Calculated properties

a learned potential, quasi-harmonic to first order, on a structure that the potential relaxed and DFT didn't run on zirconium(IV) carbide (space group Fm3̄m, cubic) finished: coefficient of linear thermal expansion parallel to c at 300 K (machine learning force field) = 5.3 10⁻⁶/K [expt.: linear thermal expansion coefficient = 6.7 10⁻⁶/K (fcc)]